DFT results

CuAl in #12, stoichiometric, monoclinic cell with β = 125° by r2SCAN + transition-state theory with r2SCAN vibrations (remark: this method missed its lab check on diffusion in compounds; leaves out a mechanism that could be faster; a lower path may exist) => D_0,c(formula unit), net transport, not tracer 0.4 cm²/s
TiSi in #62, exactly stoichiometric by r2SCAN + transition-state theory with r2SCAN vibrations (remark: this method missed its lab check on diffusion in compounds; leaves out a mechanism that could be faster; a lower path may exist) => D_0,c(formula unit), net transport, not tracer 20 cm²/s